DFT results

Formula	Symmetry	System	Theory	Remark	Highest-frequency Γ mode without LO–TO splitting [cm^-1]
yttrium nickel mercury germanide (YNiHgGe<sub>2</sub>)	No. 119	(001) in-plane biaxial strain of +0.75%	r²SCAN	without LO-TO splitting	272
In5Al2As4P3	R3m	-	r²SCAN	without LO-TO splitting	435
Au-Ag-Al compound Au<sub>3</sub>Ag<sub>3</sub>Al<sub>2</sub>	No. 189	-	PET-OMAD-S (machine-learned potential)	without LO-TO splitting	281
Rb2CaMgAs2	P-4m2	-	r²SCAN	without LO-TO splitting	251
SnB<sub>2</sub>TiS<sub>6</sub>	No. 148	-	r²SCAN	without LO-TO splitting	812
Mo2Ag2Cu	I4mm	-	HSE	without LO-TO splitting	220
rubidium mercury aluminum fluoride (RbHgAlF<sub>6</sub>)	No. 149	-	HSE	without LO-TO splitting	553
Ti-Nb-Ta compound TiNbTa<sub>4</sub>	No. 216	in the TiNbCr<sub>4</sub> lattice	r²SCAN	without LO-TO splitting	435